DFT results

Calculations on the reactant complex of the gas-phase abstraction Pt(MeCp)(CH3)3 + Cl → Pt(MeCp)(CH2)(CH3)2 + HCl (doublet state) with ωB97M-V//ωB97X-D3(BJ) (remark: not checked against measurements) yield an enthalpy relative to the separated reactants at 298 K of -121.6 kJ mol⁻¹.
With PW6B95-D3(BJ)//ωB97X-D3(BJ), we obtain for an intermediate of the gas-phase ligand exchange RhCp(CO)2 + AlCl3 → RhCl(CO)2 + AlCpCl2 (singlet, with both the old and the new bonds) (remark: not checked against measurements) an enthalpy relative to the separated reactants at 298 K of -29.5 kJ mol⁻¹.
With ωB97M-V//ωB97X-D3(BJ), we obtain for a ligand-exchange intermediate for ScCl3(g) + AlI3(g) → ScCl2I(g) + AlClI2(g) (S = 0, new bonds formed and old bonds not yet broken) (remark: not checked against measurements) an enthalpy relative to the separated reactants at 298 K of -148.9 kJ mol⁻¹.
With PBE0-D3(BJ)//ωB97X-D3(BJ), we obtain for the product complex of the gas-phase reaction Zr(N(CH3)2)4 + HOSiH2OSiH2OH → Zr(OSiH2OSiH2OH)(N(CH3)2)3 + HN(CH3)2 (singlet; path: proton relay through the neighboring OH; second reactant: a molecular model of a pair of neighbouring silanols; surface modeled: silica) (remark: not checked against measurements) an enthalpy relative to the separated reactants at 298 K of -173.1 kJ mol⁻¹.